Q: What does transition-state theory on r2SCAN+rVV10 give for the etch step (*Ge)(*GeH)2GeH + CF2(g) → (*Ge)(*GeH)GeH-CF2-*GeH (CF2 inserting into the Ge-Ge chain bond) on Ge(110) with a monolayer of H (one on each outermost Ge atom) (1.36 nm² surface cell) (remark: this method missed its lab check on barriers; a barrierless path may exist)?
A: The log10 of the rate of crossing the barrier in s⁻¹ (from the gas at 1 Torr, per free site, 25 °C) is -7.8, the log10 of the rate of crossing the barrier in s⁻¹ (from the gas at 1 Torr, per free site, 250 °C) is -3.8, the log10 of the rate of crossing the barrier in s⁻¹ (from the gas at 1 Torr, per free site, 600 °C) is -1.6, the log10 of the rate constant of crossing the barrier in s⁻¹ (from the adsorbed state, 25 °C) is 0.1 and the log10 of the rate constant of crossing the barrier in s⁻¹ (from the adsorbed state, 250 °C) is 4.7.